{"formula": "reaction Mo(C6H6)2* → Mo(cyclo[CCHCHCHCHCH])(C6H6)* + H* on Si-terminated tetragonal MoSi2(112) precovered with 4.8 I per nm²", "case": "periodic surface cell of 1.65 square nanometres", "xc": "harmonic transition-state theory on optB88-vdW//rev-vdW-DF2", "remark": "the same calculation in rev-vdW-DF2 missed its lab check on clean surfaces' barriers; the surface itself rearranges; the layer rearranges into a higher form than its reference, and a lower one may exist; any barrier to entering the layer is left out; only an estimate, as no saddle converged; may be too fast, as any rise to the separated fragments isn't counted", "log10 of the reaction probability per collision from the gas (300 °C, if the layer doesn't block it)": -4.5}